* LaPbTlF₆ (space group Imm2): r²SCAN density 6.80 g/cm³, cohesive energy 4.80 eV/atom
* FeCo2Ni3P3 (space group Amm2): r²SCAN density 7.66 g/cm³, energy above competing phases 28 meV/atom, cohesive energy 4.71 eV/atom, states at Fermi level 0.30 per eV per atom
* PbS2O6F2 (space group P-3): optB86b-vdW density 4.08 g/cm³, energy above competing phases 3 meV/atom
* BiPt₂Ca₅ (space group I4/mcm): GGA-PBE density 5.79 g/cm³, energy above competing phases -4 meV/atom, cohesive energy 3.73 eV/atom, states at Fermi level 0.69 per eV per atom
* FeCa₂O₃Cl (space group P4/nmm): r²SCAN+U+rVV10 density 3.67 g/cm³, energy above competing phases 1 meV/atom
* Be₄MgCaAs₄ (space group P-3m1): r²SCAN+rVV10 density 4.00 g/cm³, energy above competing phases 2 meV/atom, cohesive energy 3.79 eV/atom
* monoclinic Na₃Sc₂P₃O₁₂ (space group C2/c): r²SCAN density 2.91 g/cm³, energy above competing phases -4 meV/atom, cohesive energy 5.65 eV/atom; vs measured: Na3Sc2P3O12 (monoclinic): density 2.81 g/cm³
* Pb₂CsCl₉ (space group P6₃/mmc): r²SCAN+rVV10 density 3.39 g/cm³, energy above competing phases 109 meV/atom, cohesive energy 2.69 eV/atom
* Ba₂As (space group I4/mmm): r²SCAN+rVV10 density 5.22 g/cm³, energy above competing phases 65 meV/atom, states at Fermi level 0.52 per eV per atom
* NiSi₃P (space group P-3m1): r²SCAN density 3.41 g/cm³, energy above competing phases 82 meV/atom, cohesive energy 4.61 eV/atom, states at Fermi level 0.22 per eV per atom
* Cu₉K₂S₆ (space group P422): r²SCAN density 4.88 g/cm³, cohesive energy 3.66 eV/atom, states at Fermi level 0.448 per eV per atom
* CdKPO₄ (space group P6₃): r²SCAN density 3.62 g/cm³, energy above competing phases 28 meV/atom, cohesive energy 4.56 eV/atom